DFT results

Compound	Symmetry	System	Theory	Remark	Diffusion barrier in the (001) plane without zero-point correction [eV]	ZPE-corrected (001) in-plane migration barrier (ZPE from r2SCAN) [eV]
titanium	P6₃/mmc	Pᵢ migration	RPBE on rescaled r²SCAN geometries	not checked against measurements; reaching this path from the most stable site may cost more	0.76	0.74